Calculated properties

ScLaO₃ (scandium lanthanum oxide) in R32; DFT-PBEsol; density ρ: 5.459 g/cc; average nearest-neighbor distance: 2.179 angstrom; a-axis lattice constant: 5.824 angstrom; c-axis length: 14.41 angstrom; ⟨dNN⟩ (La site, 6-fold coordination): 2.418 angstrom; vs expt.: ScLaO3 (perovskite, Pnma): density = 5.786 g/cm³ (from unit-cell volume)
GePb₃C₃Sn in Pmm2, -1.5% strain applied along the [100] axis; MACE-MPA-0 (machine-learned potential); cell volume per atom: 20.6 Å³ per atom
Ge₃Si₃N₈ in P31c; DFT (r2SCAN); electron band mass: 0.37 mₑ
RuCoNi₂Si₈ (ruthenium cobalt nickel silicide) in P2/m; revPBE (remark: doubtful: it includes the strain energy of another functional's geometry); E_f: -0.34 eV atom⁻¹